First-principles data

Q: What does rVV10 give for TiMo3 in R-3m (+3% (11-20) biaxial strain)?
A: The electronic DOS in a window of about ±0.2 eV centered on the Fermi energy is 0.828 states/eV per atom and the avg. Fermi velocity vF is 5.130 10⁵ m/s.

Task: estimate the AM05 result for Y3Zn2Ga in P-3m1 (+2.4% biaxial strain in the (0001) plane).
Answer: electronic DOS in a window of about ±0.2 eV centered on the Fermi energy 0.908 states/eV per atom

Q: What does r²SCAN give for CaRuN3 in Cmcm?
A: The electronic DOS in a window of about ±0.2 eV centered on the Fermi energy is 0.431 states/eV per atom.

Q: What does HSE06+D3(BJ) give for 1T-VS2 in P-3m1 (at 6 GPa)?
A: The electronic DOS in a window of about ±0.2 eV centered on the Fermi energy is 0.471 states/eV per atom and the avg. Fermi velocity vF is 5.824 10⁵ m/s.

Task: estimate the HSE result for WCo4Rh4 in Cm (-1% (100) biaxial strain).
Answer: electronic DOS in a window of about ±0.2 eV centered on the Fermi energy 0.425 states/eV per atom, spin polarisation near the Fermi level -28.22 % and largest on-site spin moment 2.208 Bohr magnetons

Task: estimate the LDA result for BaAgGa3 in I4mm (strained +3.38% in shear between [001] and [100]).
Answer: electronic DOS in a window of about ±0.2 eV centered on the Fermi energy 0.433 states/eV per atom

Q: What does GGA-PBEsol give for MgCoGa in P4/nmm?
A: The electronic DOS in a window of about ±0.2 eV centered on the Fermi energy is 0.396 states/eV per atom, the shear modulus (VRH average) is 35.22 GPa, the Young's modulus (Voigt–Reuss–Hill average) is 92.40 GPa, the elastic constant C11 is 135.2 GPa, the elastic constant C12 is 51.43 GPa and the elastic constant C13 is 55.99 GPa.

Task: estimate the r²SCAN+rVV10 result for Mn6NiAl in Pm-3.
Answer: electronic DOS in a window of about ±0.2 eV centered on the Fermi energy 0.603 states/eV per atom, spin polarisation near the Fermi level -41.08 % and largest on-site spin moment 3.648 Bohr magnetons

Q: What does WC give for Rh2Ag3 in R-3m (under an applied pressure of 4 GPa)?
A: The electronic DOS in a window of about ±0.2 eV centered on the Fermi energy is 0.928 states/eV per atom.

Task: estimate the LAK result for Ba2HfTaO6 in P4/mmm (-2% (110) biaxial strain).
Answer: electronic DOS in a window of about ±0.2 eV centered on the Fermi energy 0.237 states/eV per atom

Q: What does rev-vdW-DF2 give for Sc6MgZnO2 in Fm-3m (-0.8% (110) biaxial strain)?
A: The electronic DOS in a window of about ±0.2 eV centered on the Fermi energy is 0.473 states/eV per atom.

Q: What does AM05 give for LaMnSb2 in P4/nmm?
A: The electronic DOS in a window of about ±0.2 eV centered on the Fermi energy is 0.963 states/eV per atom and the largest on-site spin moment is 3.487 Bohr magnetons.